Task: estimate the r2SCAN result for Sr4NiRh2C5 in C2/m, no. 12.
Answer: dNN(C–C) 1.28 Å, Rh–C nearest-neighbor distance 1.93 Å, Ni–C nearest-neighbor distance 1.94 Å and Sr–C nearest-neighbor distance 2.73 Å

Task: estimate the r2SCAN result for Sr4Ag5Zn2 in P2/m.
Answer: imaginary part of the interband dielectric function at 0.5 eV 77, imaginary part of the interband dielectric function at 0.75 eV 41, imaginary part of the interband dielectric function at 1 eV 27, imaginary part of the interband dielectric function at 1.25 eV 22, imaginary part of the interband dielectric function at 1.5 eV 16 and imaginary part of the interband dielectric function at 2 eV 11

Q: What does r2SCAN give for Y2Ti2O5Se2 in I4/mmm, no. 139?
A: The average Bader volume per Y atom is 13.1 Å^3, the average Bader volume per Ti atom is 7.4 Å^3, the average Bader volume per O atom is 14.7 Å^3 and the average Bader volume per Se atom is 28.4 Å^3.

Task: estimate the HSE06 result for (NH4)3(HSO4)(SO4) in C2.
Answer: calculated smallest valence-to-conduction band separation at the same k-point 7.00 eV and calculated band gap in the presence of spin-orbit coupling 6.98 eV

Q: What does r2SCAN+rVV10 give for K3GaSe3 in P2_1/c, no. 14?
A: The electron density-of-states effective mass is 0.30 mₑ, the 300 K effective density of conduction-band states NC is 4.1e+18 cm⁻³, the energy of the next conduction band above the lowest one is 0.12 eV, the hole effective mass is 3.3 mₑ, the mdh* is 4.7 mₑ and the hole effective density of states (Nv) at 300 K is 2.5e+20 cm⁻³.

Task: estimate the r2SCAN result for NaCaTlPb in F-43m, no. 216.
Answer: average QTAIM charge of Na 0.79 e, average QTAIM charge of Ca 1.32 e, average QTAIM charge of Tl -0.70 e and average QTAIM charge of Pb -1.41 e

Q: What does r2SCAN give for ScCuBeP2 in P3m1, no. 156?
A: The absorption cross section per particle volume (C_abs/V) for a small sphere immersed in water, 400 to 700 nm is 11 μm²/μm³ and the absorption cross section per particle volume (C_abs/V) for a small sphere immersed in water, 700 to 1350 nm is 2.6 μm²/μm³.

Task: estimate the r2SCAN result for Ba2Al7Ge in P-4m2, no. 115.
Answer: average Bader volume per Ba atom 26.7 Å^3, average Bader volume per Al atom 22.0 Å^3 and average Bader volume per Ge atom 29.3 Å^3

Task: estimate the r2SCAN result for AgAl2 in P3m1, no. 156.
Answer: imaginary part of the interband dielectric function at 0.5 eV 211, imaginary part of the interband dielectric function at 0.75 eV 119, imaginary part of the interband dielectric function at 1 eV 80, imaginary part of the interband dielectric function at 1.25 eV 50, imaginary part of the interband dielectric function at 1.5 eV 35 and imaginary part of the interband dielectric function at 2 eV 23

Q: What does r2SCAN+rVV10 give for Y6Rh2AsTe3 in C2/m, no. 12?
A: The number of electrons in occupied 4d states per Y atom is 1.9, the occupied Y 4d band center relative to the Fermi level is -2.74 eV, the number of electrons in occupied 4d states per Rh atom is 8.5, the occupied Rh 4d band center relative to the Fermi level is -2.46 eV, the number of electrons in occupied 4s states per As atom is 1.5 and the occupied As 4s band center relative to the Fermi level is -10.97 eV.

Task: estimate the r2SCAN result for Hf2VGa2 in P4/mbm, no. 127.
Answer: ΔHf -0.5 eV/atom

Q: What does r2SCAN with spin–orbit coupling give for Na2C6O6S2Cl4·2H2O in P21/c?
A: The VB spin splitting is 0.00 meV, the valence-band spin-splitting coefficient α is 0.00 eV Å, the CB spin splitting is 0.00 meV and the spin-splitting parameter α of the conduction band is 0.00 eV Å.

Q: What does r2SCAN give for Nb12VSn3 in Pmmm, no. 47?
A: The Nb 4d partial density of states at the Fermi level per eV per Nb atom is 1.08, the V 3d partial density of states at the Fermi level per eV per V atom is 0.76, the Sn 5s partial density of states at the Fermi level per eV per Sn atom is 0.026 and the Sn 5p partial density of states at the Fermi level per eV per Sn atom is 0.17.

Q: What does r2SCAN+rVV10 give for C5H4CuN2O4 in P21/c?
A: The hole mass along the b-axis is 1.8 mₑ and the hole effective mass along the c axis is 2.0 mₑ.

Task: estimate the r2SCAN result for Sr4Mg3Ag in P4/mmm, no. 123.
Answer: real part ε1 of the complex permittivity for 633 nm light -1.1 and optical dielectric constant (imaginary part, 633 nm) 10

Task: estimate the r2SCAN result for HfPd9Ag2 in P4/mmm, no. 123 (remark: metallic, and in good metals electrons carry most of the heat).
Answer: Pugh's ratio B/G 3.12, longitudinal acoustic velocity 4.45 km s⁻¹, S-wave velocity VS 2.11 km s⁻¹, Debye velocity 2.37 km s⁻¹, Debye temp. 283 K and lower limit of lattice thermal conductivity 0.77 W m-1 K-1